DFT results

Compound & Case & Method & Remark & Energy of the singlet relative to the triplet [kJ/mol] \\
\hline
gaseous Re(SiHCl2)Cl4 & - & PBE0-D3(BJ)//ωB97X-D3(BJ) & the singlet is spin-contaminated, so the true gap may be twice this; strong spin-orbit coupling is left out & 29.8 \\
gaseous IrO(Me-amd)(CO) & Me-amd: N,N'-dimethylacetamidinate & r²SCAN-D4//ωB97X-D3(BJ) & the singlet is spin-contaminated, so the true gap may be twice this; strong spin-orbit coupling is left out & 24.4 \\
gaseous RhCl2F & - & ωB97M-V//ωB97X-D3(BJ) & - & 15.2 \\